DFT results

- LaScSb (I4/mmm), pair: La Sc: PET-OMATPES, in a cluster expansion on structures that the potential relaxed and DFT didn't antisite fraction at 1000 K from an MLIP-based cluster expansion 0.1 %, ordering energy from an MLIP-based cluster expansion 160 meV/atom